First-principles data

According to PBE0@PBE, Ag₃TaSb₂O₉ in P-3m1 has a theoretical bandgap of 3.9 eV.
At the PBE level, SrMg₂Sb₂ in P-3m1 shows a theoretical bandgap of 1.0 eV.
At the PBEsol level, InGeSbTe₄ in I-4m2 (at 8 gigapascals) shows a theoretical bandgap of 0.0 eV.
According to HSE06, TeBr₂ in P4₂/mnm has a theoretical bandgap of 1.5 eV.